* Ta4ZnC2P (No. 187), In dopant on a Zn site, substituted fraction x = 1/4: WC density of states within about 0.4 eV of the Fermi level 0.332 states/eV per atom
* La4PSe3 (No. 139): vdW-DF3-opt1 density of states within about 0.4 eV of the Fermi level 0.484 states/eV per atom